| Formula | Space group | Method | Remark | Calculated band gap [eV] |
|---|---|---|---|---|
| Li2SbSe4Tb | #10 | HSE06 | 4f levels left out | 1.57 |
| FeTa | #166 | r2SCAN | - | 0.00 |
| BaLiS3Sc | #63 | HSE06 | - | 2.41 |
| Bi2MnO6Pd | #146 | HSE06 | - | 1.24 |
| Fe2(NH3)10OCl4·8NH3 | P-1 | HSE06 | - | 3.99 |
| C18H10FeN6Ni | #58 | HSE06 | - | 3.29 |
| Ga4NiPt2Sr | #166 | r2SCAN | - | 0.00 |
| BaBi2Na4 | #166 | HSE06 | - | 0.63 |
| H4SY2 | #166 | HSE06 | - | 1.87 |
| SrAlIO6 | P-31c | r2SCAN | - | 3.77 |
| mullite-type Mn2O5Pr | - | HSE06 | 4f levels left out | 3.12 |
| C13H12HgN8 | #2 | HSE06 | - | 2.79 |
| Ca9Ge3N2 | #164 | HSE06 | - | 0.00 |
| Ag3F8Li3Zn | #166 | r2SCAN | - | 2.45 |
| Na2Po5 | #12 | r2SCAN+rVV10 | - | 0.00 |
| AuGa3Sr | #107 | r2SCAN | - | 0.00 |
| BaGaMgPd | #160 | r2SCAN | - | 0.00 |
| Br3Cs2Rb | #71 | HSE06 | - | 5.53 |
| FeKMgO8P2 | #14 | HSE06 | - | 4.04 |
| Li2MgN2H2 | Pbcn | r2SCAN | - | 3.03 |
| Ca3Ga2GeSi | #44 | HSE06 | - | 0.00 |
| Pd2Pt | #139 | r2SCAN | - | 0.00 |
| Al2Br8Ge | #12 | HSE06 | - | 4.24 |
| SrZnSi2 | Pnma | r2SCAN | - | 0.00 |
| BrClSr2Te | #12 | HSE06 | - | 3.72 |
| As2Au2La | #139 | r2SCAN | - | 0.00 |
| Ag4SnTe5 | #87 | HSE06 | - | 0.00 |
| As3BaFe3 | #11 | HSE06 | - | 0.00 |
| Br18CsErNb6 | #163 | HSE06 | 4f levels left out | 1.37 |
| Cl6CrInSn | #149 | HSE06 | - | 2.09 |
| Rb3AgCu2Br8 | P-3m1 | r2SCAN+rVV10 | - | 0.00 |
| ClN3Nd6S4 | #62 | HSE06 | 4f levels left out | 1.97 |